First-principles data

We ran r2SCAN+rVV10 on monoclinic VSnPt$_{2}$Se$_{8}$ (vanadium tin platinum selenide) (C2/m, #12) and found that its density of states within about 0.4 eV of the Fermi level is 0.410 states/eV per atom and its largest spin moment on one atom is 1.704 μB.

We ran vdW-DF-C09 on Cd substituting for Ga in BaGaBO3F2 (P63/m) (1 in 6) (remark: doubtful: it includes the strain energy of another functional's geometry) and found that its substitution energy is 4.4 eV.

When the point defect Ni$_{\mathrm{Pt}}$[0] (next to 6 Ni and 6 Pt) in monoclinic intermetallic CoPt$_{4}$Ni$_{3}$ (C2/m, #12) (24 atoms/cell) is calculated with hybrid DFT (HSE06), the density of states within about 0.4 eV of the Fermi level is 0.302 states/eV per atom, the spin polarisation near the Fermi level is -12.21 %, the net spin moment of the cell is 18.4 μB and the largest spin moment on one atom is 2.238 μB.

When a (11-20)-oriented surface of rhombohedral ordered Hg$_{0.8}$Zn$_{0.2}$Se$_{0.4}$Te$_{0.6}$ (R3m, #160) (thickness t = 6.6 Å) is calculated with hybrid DFT (HSE06) (remark: doubtful: it includes the strain energy of another functional's geometry), the surface energy is 0.1 J/m².

We ran DFT (PBEsol) on the point defect Zn$_{\mathrm{Au}}$ in tetragonal intermetallic V$_{2}$MoAu (P4/mmm, #123) (substitution level 1/8) and found that its density of states within about 0.4 eV of the Fermi level is 1.040 states/eV per atom.

When hexagonal intermetallic Ru$_{2}$Co$_{3}$Cu$_{5}$ (P-6m2, #187) is calculated with OFR2, the density of states within about 0.4 eV of the Fermi level is 0.777 states/eV per atom, the spin polarisation near the Fermi level is -11.48 % and the largest spin moment on one atom is 1.531 μB.

When the point defect V$_{\mathrm{Cd}}$[0] (next to 1 S and 3 Se) in monoclinic ordered Mg$_{0.5}$Cd$_{0.5}$S$_{0.5}$Se$_{0.5}$ (Pm, #6) (32 atoms/cell) is calculated with DFT (r2SCAN), the theoretical widest gap near the Fermi level is 1.525 eV and the theoretical gap between filled and empty levels is 1.525 eV.

When the point defect Pd$_{\mathrm{Ni}}$ in tetragonal intermetallic WCo$_{2}$Ni (P4/mmm, #123) (substitution level 1/8) is calculated with rev-vdW-DF2 (remark: doubtful: the average over energy may be far from the value at the Fermi level itself, and can even change the other way), the density of states within about 0.4 eV of the Fermi level is 0.860 states/eV per atom.

We ran DFT (PBEsol) on tetragonal BaRuO$_{4}$ (barium ruthenium oxide) (I4$_{1}$/a, #88) (remark: not the ground state) and found that its volume is 16 Å³ per atom.

We ran DFT (r2SCAN) on MoB (Pnma) and found that its elastic Debye temperature is 640.5 K. As measured, MoB (phase not stated) has a Debye temperature of 553 K (calorimetric, low-temperature specific heat).

We ran MS0 on the point defect S$_{\mathrm{Te}}$ (next to 1 Ge and 2 Sb) in a sheet of GeSbTe$_{3}$ (S doping level: 16.7%) and found that its density of states within about 0.4 eV of the Fermi level is 0.454 states/eV per atom.

We ran DFT-LDA on a neutral Li interstitial in NaLiY2F8 (Cmcm) (24-atom cell, from the pure elements) (remark: doubtful: it includes the strain energy of another functional's geometry) and found that its defect formation energy is 1.0 eV.

We ran DFT (r2SCAN) on the point defect Sn$_{\mathrm{Si}}$ in cubic Sc$_{3}$SiC (Pm-3m, #221) (substitution level 1/8) and found that its lattice constant a is 4.431 Å, its mean distance from the doped site to its 12 nearest neighbours is 3.189 Å and its change in volume per atom is 0.862 %.

When tetragonal intermetallic BaAu$_{2}$GaAl (P4/nmm, #129) is calculated with HISS, the density of states within about 0.2 eV of the Fermi level is 0.477 states/eV per atom.

When the point defect Ga$_{\mathrm{Si}}$ in orthorhombic BaAu$_{2}$SiSe$_{4}$ (I222, #23) (substitution level 1/4) is calculated with DFT (PBEsol), the substitution energy is -0.2 eV.

When the point defect Ga$_{\mathrm{Al}}$[0] in orthorhombic ordered Ga$_{0.75}$Al$_{0.25}$P (I2$_{1}$2$_{1}$2$_{1}$, #24) (32 atoms/cell) is calculated with DFT (r2SCAN), the mean outward shift of the defect site's first shell of neighbours is -0.002 Å and the largest shift of a host atom is 0.004 Å.